Computed values

Formula	Symmetry	System	Method	Result
YBiO₂I₂	-	Te-on-I substitution (next to 1 Bi, 4 I, 4 O and 4 Y) in a sheet, on 1 of 8 sublattice sites	r2SCAN+D3(BJ)	calculated gap between filled and empty levels 0.000 eV
orthorhombic TiPdSi	#62	Zn-on-Pd substitution, on 1 of 16 sublattice sites	DFT-r2SCAN	calculated gap between filled and empty levels 0.000 eV
MgSn4Te5	C2/m	Bi substituting for Sn (site 2 of 2), 1 in 12	DFT-PBEsol	calculated gap between filled and empty levels 0.000 eV
hexagonal gallium(II) telluride	-	Pb-on-Te substitution, on 1 of 16 sublattice sites	r2SCAN+rVV10	calculated gap between filled and empty levels 0.000 eV
monoclinic In₂Ga₅As₆Sb	#8	neutral interstitial Ga, cell size N_atoms = 42	BEEF-vdW	calculated gap between filled and empty levels 0.000 eV
trigonal CaInVF₆	#149	neutral Xe interstitial, cell size N_atoms = 27	DFT-HSE06	calculated gap between filled and empty levels 2.849 eV; net spin moment of the cell 6 μB; largest spin moment on one atom 1.876 μB
orthorhombic BaCaSn₂O₆	#31	neutral Sn vacancy, cell size N_atoms = 40	HISS	calculated gap between filled and empty levels 1.449 eV; net spin moment of the cell 4 μB; largest spin moment on one atom 0.799 μB
In4AlPSb4	Cm	neutral In vacancy (site 3 of 4), 30-atom cell	DFT-PBEsol	calculated gap between filled and empty levels 0.000 eV
trigonal SrSn₂	#164	Ga-on-Sn substitution, on 1 of 18 sublattice sites	DFT-PBEsol	calculated gap between filled and empty levels 0.000 eV
rhombohedral In₆AlAs₄Sb₃	#160	neutral As vacancy (site 1 of 4), cell size N_atoms = 42	DFT-HSE06	calculated gap between filled and empty levels 0.000 eV
CaMg2PAs	P3m1	neutral Ca interstitial, 30-atom cell	DD-RSH-CAM	calculated gap between filled and empty levels 0.000 eV
monoclinic In₄Al₃Sb₇	#8	neutral In vacancy (site 1 of 4), cell size N_atoms = 42	DFT-HSE06	calculated gap between filled and empty levels 0.000 eV; largest spin moment on one atom 0.089 μB